{"formula": "HfPdSi", "sg": "Pnma", "case": "In substituting for Si, 1 in 8", "xc": "HSE", "remark": "doubtful: it includes the strain energy of another functional's geometry", "energy of substitution [eV]": 2.30}
{"formula": "In4Al2P3As3", "sg": "P3m1", "case": "Si at the Al position (Si_{Al}) (site 1 of 2), substituted fraction x = 1/8", "xc": "r²SCAN", "energy of substitution [eV]": 2.03}
{"formula": "Hg3Zn4Te7", "sg": "P1", "case": "Al at the Hg position (Al_{Hg}) (site 1 of 3), substituted fraction x = 1/6", "xc": "HSE", "remark": "doubtful: it includes the strain energy of another functional's geometry", "energy of substitution [eV]": 0.41}
{"formula": "Ba2CuO3", "sg": "Immm", "case": "Hf at the Cu position (Hf_{Cu}), substituted fraction x = 1/5", "xc": "vdW-DF3-opt2", "remark": "doubtful: it includes the strain energy of another functional's geometry", "energy of substitution [eV]": -4.67}
{"formula": "MgCd6ZnSe8", "sg": "P-42m", "case": "Sb at the Se position (Sb_{Se}) (next to 3 Cd and 1 Mg), substituted fraction x = 1/16", "xc": "HSE", "remark": "doubtful", "energy of substitution [eV]": 2.82}
{"formula": "Si7C4Ge3", "sg": "P1", "case": "P at the C position (P_{C}) (site 1 of 4), substituted fraction x = 1/8", "xc": "BEEF-vdW", "remark": "doubtful: it includes the strain energy of another functional's geometry", "energy of substitution [eV]": 0.45}
{"formula": "LiAuC2", "sg": "P-6m2", "case": "Cd at the Au position (Cd_{Au}), substituted fraction x = 1/12", "xc": "r²SCAN", "energy of substitution [eV]": 0.53}
{"formula": "Al6PAsSb4", "sg": "P1", "case": "Pb at the Al position (Pb_{Al}) (site 6 of 6), substituted fraction x = 1/24", "xc": "r2SCAN+rVV10", "remark": "doubtful", "energy of substitution [eV]": 1.69}
{"formula": "L12 TiAl3", "sg": "Pm-3m", "case": "Ga substituting for Al, 1 in 48", "xc": "r²SCAN", "energy of substitution [eV]": 0.06}
{"formula": "Li2MgCoF6", "sg": "R3", "case": "Zn at the Li position (Zn_{Li}) (6-fold site), substituted fraction x = 1/8", "xc": "r²SCAN", "energy of substitution [eV]": 3.76}
{"formula": "Ta2Se", "sg": "P4/nmm", "case": "Na at the Ta position (Na_{Ta}) (13-fold site), substituted fraction x = 1/16", "xc": "SevenNet-0 (machine-learned potential)", "remark": "doubtful: it includes the strain energy of another functional's geometry", "energy of substitution [eV]": 1.04}
{"formula": "Sc4PdAu2Ga", "sg": "R-3m", "case": "Zn substituting for Ga, 1 in 4", "xc": "r2SCAN+SOC", "energy of substitution [eV]": 0.40}
{"formula": "Nb3Mo3CN5", "sg": "P3m1", "case": "Si substituting for C, 1 in 4", "xc": "GGA-PBEsol", "energy of substitution [eV]": 3.81}
{"formula": "Ga2AsSb", "sg": "P1", "case": "Cd at the Ga position (Cd_{Ga}) (site 4 of 4), substituted fraction x = 1/16", "xc": "SOGGA", "remark": "doubtful: it includes the strain energy of another functional's geometry", "energy of substitution [eV]": 0.85}
{"formula": "HfCuAl2", "sg": "P4/mmm", "case": "V substituting for Hf, 1 in 8", "xc": "GGA-PBEsol", "energy of substitution [eV]": 0.80}
{"formula": "Zr3O", "sg": "R-3c", "case": "H at the O position (H_{O}), substituted fraction x = 1/8", "xc": "MACE-MPA-0 (machine-learned potential)", "energy of substitution [eV]": 5.28}